With r²SCAN molecular dynamics, we obtain for the recoil ejection of Cu from the surface of initially bare Cu(111), then modified (added F: 6.1 per nm²) (kick along the outward normal to the Cu atom, which has 9 Cu-Cu and 1 Cu-F bonds to the surface and lies 1.44 Å below the highest atom, 0.66 nm² cell at 0 K, one trajectory after a recoil of 5.739 eV) (remark: may be off, as the trajectory didn't conserve energy well) a ΔE_pot(t = 123.64 fs) of 4.18 eV, a ΔE_pot(t = 149.79 fs) of 4.51 eV and a ΔE_pot(t = 185.75 fs) of 4.93 eV.
With r²SCAN molecular dynamics, we obtain for the recoil ejection of H2O from the surface of α-cristobalite SiO2(101) with a single-silanol density of 4.9 nm⁻², plus 1.2 HCl/nm² (kick along the outward normal to the group H2O as a whole, which has 1 O-Si bond to the surface and whose O lies 1.40 Å below the highest atom, 1.63 nm² cell at 0 K, one trajectory after a recoil of 7.274 eV) (remark: may be off, as the trajectory didn't conserve energy well) a ΔE_pot(t = 98.76 fs) of 5.53 eV and a ΔE_pot(t = 121.21 fs) of 5.61 eV.
With r²SCAN molecular dynamics, we obtain for one impact of a neutral 25 eV Cl atom on Si(100)-(2×1) surface with all dimers doubly occupied by Br (one per dimer atom) (incident along the normal, on a line that passes 0.93 Å from Br 2.1 Å above the top and 0.70 Å from Si at the top, slab at 0 K, depths below the host's highest atom, negative above it) (remark: one trajectory, not a mean) a ΔE_pot(t = 30.4 fs) of 4.03 eV, a ΔE_pot(t = 37.9 fs) of 0.79 eV, a ΔE_pot(t = 76.6 fs) of 6.18 eV, a ΔE_pot(t = 209.7 fs) of 11.21 eV, a ΔE_pot(t = 321 fs) of 10.12 eV and a ΔE_pot(t = 429 fs) of 6.94 eV.
With r²SCAN molecular dynamics, we obtain for the recoil ejection of TiO3 from the surface of (100) surface of TiN, initially bare, where 2.8 N per nm² are each replaced by 2 O (kick along the outward normal to the group TiO3 as a whole with ligands that it shared with its neighbours, which has 3 Ti-N and 8 O-Ti bonds to the surface and whose Ti lies 1.64 Å below the highest atom, 0.71 nm² cell at 0 K, one trajectory after a recoil of 19.26 eV) a ΔE_pot(t = 8.57 fs) of 1.75 eV, a ΔE_pot(t = 17.62 fs) of 4.97 eV, a ΔE_pot(t = 27.25 fs) of 7.57 eV, a ΔE_pot(t = 39.85 fs) of 9.30 eV, a ΔE_pot(t = 54.91 fs) of 12.16 eV and a ΔE_pot(t = 76.51 fs) of 15.43 eV.
With r²SCAN molecular dynamics, we obtain for the recoil ejection of Cl from the surface of amorphous HfO2 with 6.7 OH per nm², then modified (OH replaced by Cl: 5.0 per nm²) (kick along the outward normal to the Cl atom, which has 3 Cl-Hf bonds to the surface and lies 2.01 Å below the highest atom, 1.19 nm² cell at 0 K, one trajectory after a recoil of 7.69 eV) (remark: the fragment may still share charge with the slab where its flight was stopped; a learned potential made the glass) a ΔE_pot(t = 75.82 fs) of 4.99 eV, a ΔE_pot(t = 90.82 fs) of 5.23 eV and a ΔE_pot(t = 105.82 fs) of 5.37 eV.
Calculations on the recoil ejection of Zn from the surface of rearranged form of fluorinated wurtzite ZnO(10-10), with F (kick along the outward normal to the Zn atom, which has 4 Zn-F and 1 Zn-O bonds to the surface and lies 1.34 Å below the highest atom, 1.34 nm² cell at 0 K, one trajectory after a recoil of 4.854 eV) with r²SCAN molecular dynamics (remark: may be off, as the trajectory didn't conserve energy well) yield a ΔE_pot(t = 15.32 fs) of 0.95 eV, a ΔE_pot(t = 33 fs) of 1.57 eV, a ΔE_pot(t = 50.99 fs) of 2.44 eV, a ΔE_pot(t = 74.99 fs) of 2.94 eV, a ΔE_pot(t = 104.99 fs) of 3.54 eV and a ΔE_pot(t = 152.99 fs) of 3.55 eV.
Calculations on the recoil ejection of AlCl2 from the surface of reconstructed a-Al2O3 surface with OH, where Cl has displaced OH at 5.4 per square nanometre (kick along the outward normal to the group AlCl2 as a whole, which has 2 Al-O bonds to the surface and whose Al lies 1.77 Å below the highest atom, 1.11 nm² cell at 0 K, one trajectory after a recoil of 23.68 eV) with r²SCAN molecular dynamics (remark: a learned potential made the glass) yield a ΔE_pot(t = 61.57 fs) of 9.61 eV, a ΔE_pot(t = 72.07 fs) of 10.63 eV, a ΔE_pot(t = 82.57 fs) of 11.10 eV and a ΔE_pot(t = 94.57 fs) of 11.16 eV.
Calculations on the recoil ejection of Al from the surface of initially bare Al(110), then modified (added Cl: 4.4 per nm²) (kick along the outward normal to the Al atom, which has 7 Al-Al and 2 Al-Cl bonds to the surface and lies 2.12 Å below the highest atom, 0.90 nm² cell at 0 K, one trajectory after a recoil of 10.26 eV) with r²SCAN molecular dynamics yield a ΔE_pot(t = 6.36 fs) of 0.83 eV, a ΔE_pot(t = 13.4 fs) of 3.53 eV, a ΔE_pot(t = 21.08 fs) of 4.37 eV, a ΔE_pot(t = 34.41 fs) of 2.92 eV, a ΔE_pot(t = 50.57 fs) of 3.71 eV and a ΔE_pot(t = 68.32 fs) of 4.87 eV.
Calculations on the recoil ejection of HF from the surface of NH2/NH-covered β-Si3N4(0001) (6.0/6.0 per nm²) after addition of HF at 1.3 per nm² (kick along the outward normal to the group HF as a whole, which has no covalent bonds to the surface and whose F lies 0.94 Å below the highest atom, 1.50 nm² cell at 0 K, one trajectory after a recoil of 1.511 eV) with r²SCAN molecular dynamics (remark: may be off, as the trajectory didn't conserve energy well) yield a ΔE_pot(t = 14.8 fs) of 0.20 eV, a ΔE_pot(t = 29.8 fs) of 0.43 eV, a ΔE_pot(t = 46.3 fs) of 0.61 eV, a ΔE_pot(t = 65.78 fs) of 0.81 eV, a ΔE_pot(t = 88.13 fs) of 0.91 eV and a ΔE_pot(t = 113.03 fs) of 0.94 eV.
With r²SCAN molecular dynamics, we obtain for one impact of a neutral 50 eV Ar atom on bare Mo(110) (incident along the normal, on a line that passes 0.87 Å from Mo at the top and 0.84 Å from Mo 2.1 Å below the top, slab at 0 K, depths below the host's highest atom, negative above it) (remark: one trajectory, not a mean) a ΔE_pot(t = 0.8 fs) of -0.03 eV, a ΔE_pot(t = 5 fs) of -0.01 eV, a ΔE_pot(t = 9.2 fs) of 0.18 eV, a ΔE_pot(t = 13.4 fs) of 1.19 eV, a ΔE_pot(t = 17.7 fs) of 8.19 eV and a ΔE_pot(t = 23 fs) of 25.20 eV.
Calculations on the recoil ejection of GaCl from the surface of initially bare amorphous InGaZnO4, then modified (added HCl: 7.7 per nm²) (kick along the outward normal to the group GaCl as a whole with ligands that it shared with its neighbours, which has 3 Ga-O, 1 Ga-Cl and 1 Cl-Zn bonds to the surface and whose Ga lies 4.11 Å below the highest atom, 1.16 nm² cell at 0 K, one trajectory after a recoil of 12.54 eV) with r²SCAN molecular dynamics (remark: may be off, as the trajectory didn't conserve energy well; a learned potential made the glass) yield a ΔE_pot(t = 111.8 fs) of 5.22 eV, a ΔE_pot(t = 137.9 fs) of 6.04 eV, a ΔE_pot(t = 172.87 fs) of 6.79 eV, a ΔE_pot(t = 219.51 fs) of 7.97 eV, a ΔE_pot(t = 272.73 fs) of 8.05 eV and a ΔE_pot(t = 328.76 fs) of 8.07 eV.
With r²SCAN molecular dynamics, we obtain for one impact of a neutral 35 eV Ar atom on single-layer WSe2 (incident along the normal, on a line that passes 0.51 Å from Se at the top and 1.48 Å from W 1.7 Å below the top, slab at 0 K, depths below the host's highest atom, negative above it) (remark: one trajectory, not a mean) a ΔE_pot(t = 1 fs) of -0.01 eV, a ΔE_pot(t = 6 fs) of 0.08 eV, a ΔE_pot(t = 11 fs) of 0.95 eV, a ΔE_pot(t = 16.2 fs) of 5.84 eV, a ΔE_pot(t = 23.9 fs) of 21.42 eV and a ΔE_pot(t = 34.7 fs) of 11.23 eV.
Calculations on the recoil ejection of GeF from the surface of bare buckled-dimer Ge(100)-p(2×2) + F (6.3 nm⁻²) (kick along the outward normal to the group GeF as a whole, which has 3 Ge-Ge bonds to the surface and whose Ge lies 1.64 Å below the highest atom, 1.28 nm² cell at 0 K, one trajectory after a recoil of 6.209 eV) with r²SCAN molecular dynamics yield a ΔE_pot(t = 15.37 fs) of 0.82 eV, a ΔE_pot(t = 31.95 fs) of 2.29 eV, a ΔE_pot(t = 50.79 fs) of 3.10 eV, a ΔE_pot(t = 73.67 fs) of 3.27 eV, a ΔE_pot(t = 96.55 fs) of 3.33 eV and a ΔE_pot(t = 122.71 fs) of 3.66 eV.
Calculations on the recoil ejection of Cl from the surface of GaN (0001) bearing three Cl atoms for each four Ga atoms of the top layer (kick along the outward normal to the Cl atom, which has 2 Cl-Ga bonds to the surface and lies 0.24 Å below the highest atom, 1.05 nm² cell at 0 K, one trajectory after a recoil of 4.682 eV) with r²SCAN molecular dynamics (remark: the fragment may still share charge with the slab where its flight was stopped) yield a ΔE_pot(t = 10.36 fs) of 0.70 eV, a ΔE_pot(t = 22.76 fs) of 1.75 eV, a ΔE_pot(t = 37.51 fs) of 2.60 eV, a ΔE_pot(t = 54.27 fs) of 3.12 eV, a ΔE_pot(t = 71.11 fs) of 3.38 eV and a ΔE_pot(t = 93.56 fs) of 3.54 eV.
Calculations on the recoil ejection of P from the surface of bare (110)-oriented InP surface (kick 25° from the outward normal at a random open azimuth to the P atom, which has 3 P-In bonds to the surface and lies 0.01 Å below the highest atom, 1.47 nm² cell at 0 K, one trajectory after a recoil of 7.278 eV) with r²SCAN molecular dynamics yield a ΔE_pot(t = 109.46 fs) of 5.05 eV.
With r²SCAN molecular dynamics, we obtain for the recoil ejection of F from the surface of initially bare diamond(100), with symmetric dimers (2×1), then modified (added F: 15.8 per nm²) (kick along the outward normal to the F atom, which has 1 F-C bond to the surface and is outermost, 1.01 nm² cell at 0 K, one trajectory after a recoil of 5.482 eV) a ΔE_pot(t = 7.74 fs) of 1.86 eV, a ΔE_pot(t = 18.48 fs) of 3.91 eV, a ΔE_pot(t = 36.38 fs) of 4.59 eV, a ΔE_pot(t = 59.78 fs) of 4.77 eV and a ΔE_pot(t = 88.37 fs) of 4.79 eV.
With r²SCAN molecular dynamics, we obtain for one impact of a neutral 15 eV Ar atom on slab of Si0.5Ge0.5(100)-(2×1) with one Cl at each end of every surface dimer (incident along the normal, aimed at a point 0.1 Å from the middle of the widest gap between the top atoms, on a line that passes 1.85 Å from Ge 1.2 Å below the top and 0.23 Å from Ge 2.5 Å below the top, slab at 0 K, depths below the host's highest atom, negative above it) (remark: one trajectory, not a mean) a ΔE_pot(t = 245.1 fs) of 8.46 eV, a ΔE_pot(t = 287.1 fs) of 7.14 eV and a ΔE_pot(t = 371.1 fs) of 7.13 eV.
Calculations on the recoil ejection of MoCl from the surface of monolayer of MoS2, then modified (S replaced by Cl: 1.4 per nm²) (kick along the outward normal to the group MoCl as a whole with ligands that it shared with its neighbours, which has 5 Mo-S and 2 Cl-Mo bonds to the surface and whose Mo lies 1.77 Å below the highest atom, 1.40 nm² cell at 0 K, one trajectory after a recoil of 15.32 eV) with r²SCAN molecular dynamics yield a ΔE_pot(t = 119.5 fs) of 9.75 eV, a ΔE_pot(t = 145.48 fs) of 11.04 eV, a ΔE_pot(t = 170.59 fs) of 10.71 eV, a ΔE_pot(t = 203.83 fs) of 10.72 eV, a ΔE_pot(t = 242.3 fs) of 11.63 eV and a ΔE_pot(t = 289.01 fs) of 11.45 eV.
With r²SCAN molecular dynamics, we obtain for one impact of a neutral 8 eV He atom on bare W(100) surface (incident along the normal, on a line that passes 1.87 Å from W at the top and 0.60 Å from W 1.5 Å below the top, slab at 0 K, depths below the host's highest atom, negative above it) (remark: one trajectory, not a mean) a ΔE_pot(t = 98.8 fs) of 0.46 eV.
With r²SCAN molecular dynamics, we obtain for the recoil ejection of Ti from the surface of unterminated rutile TiO2(110) (kick along the outward normal to the Ti atom, which has 5 Ti-O bonds to the surface and lies 1.44 Å below the highest atom, 1.15 nm² cell at 0 K, one trajectory after a recoil of 27.24 eV) a ΔE_pot(t = 5.21 fs) of 1.69 eV, a ΔE_pot(t = 10.64 fs) of 4.17 eV, a ΔE_pot(t = 15.49 fs) of 7.04 eV, a ΔE_pot(t = 22.06 fs) of 10.71 eV, a ΔE_pot(t = 28.35 fs) of 13.42 eV and a ΔE_pot(t = 36.95 fs) of 16.16 eV.
Calculations on the recoil ejection of N from the surface of freestanding 1L h-BN (kick 50° from the outward normal at a random open azimuth to the N atom, which has 3 N-B bonds to the surface and is outermost, 4.06 nm² cell at 0 K, one trajectory after a recoil of 21.58 eV) with r²SCAN molecular dynamics yield a ΔE_pot(t = 49.57 fs) of 15.22 eV.
With r²SCAN molecular dynamics, we obtain for the recoil ejection of Ga from the surface of bare (110)-oriented GaAs surface (kick 25° from the outward normal at a random open azimuth to the Ga atom, which has 3 Ga-As bonds to the surface and lies 0.66 Å below the highest atom, 1.35 nm² cell at 0 K, one trajectory after a recoil of 6.752 eV) a ΔE_pot(t = 13.66 fs) of 0.87 eV, a ΔE_pot(t = 27.91 fs) of 2.12 eV, a ΔE_pot(t = 44.15 fs) of 2.66 eV, a ΔE_pot(t = 61.7 fs) of 3.03 eV, a ΔE_pot(t = 80.5 fs) of 3.55 eV and a ΔE_pot(t = 104.86 fs) of 4.22 eV.